At the PBEsol + Landauer transport level, intergranular Cu in bcc Mo (Σ19 (116)[1-10] symmetric tilt boundary) (substitutional at Mo site, 1.63 solute atoms/nm²) (remark: the same calculation in r2SCAN missed its lab check on pure metals' clean boundaries; may not be converged) shows an additional specific resistance due to the solute of -0.042 fΩ m², a specific resistance of 0.778 fΩ m², a mean electron reflection probability of 49.7 % and a Landauer–Büttiker conductance per unit area of 0.6391 ×10¹⁵ S/m².